Simulation summary

r2SCAN + SOC run on Zn₄MnTe₅ (I4̄) finished: m_L(Mn) with spins along the c direction = 0.024 μB, μ_orb of Mn (spins ∥ a) = 0.025 μB
r2SCAN + SOC run on MnNi6Ge (P4/mmm) finished: m_L(Mn) with spins along the c direction = 0.014 μB, μ_orb of Mn (spins ∥ a) = 0.015 μB
r2SCAN + SOC run on CaFeRuGe₂ (I4̄m2) finished: m_L(Ru) with spins along the c direction = -0.013 μB, μ_orb of Fe (spins ∥ a) = 0.068 μB
r2SCAN + SOC run on TlFe₂Br₆Cl₂ (P3̄) finished: m_L(Fe) with spins along the c direction = 0.073 μB, m_L(Br) with spins along the c direction = 0.005 μB, μ_orb of Fe (spins ∥ a) = 0.047 μB, μ_orb of Br (spins ∥ a) = 0.002 μB, μ_orb of Cl (spins ∥ a) = 0.006 μB
r2SCAN + SOC run on Ti₂Co₂Ag (P4/mbm) finished: m_L(Co) with spins along the c direction = 0.031 μB, μ_orb of Co (spins ∥ a) = 0.026 μB
r2SCAN + SOC run on Li₄CrSnO₆ (C2) finished: orbital moment of Cr with magnetisation in the [0.92 0 1] direction = -0.035 μB
r2SCAN + SOC run on VFePd6 (P4/mmm) finished: m_L(V) with spins along the c direction = 0.018 μB, m_L(Fe) with spins along the c direction = 0.060 μB, μ_orb of V (spins ∥ a) = 0.016 μB, μ_orb of Fe (spins ∥ a) = 0.057 μB
r2SCAN + SOC run on MnCoP (Pnma) finished: orbital magnetic moment of manganese with spins along the b axis = 0.016 μB, μ_orb of Mn (spins ∥ a) = 0.017 μB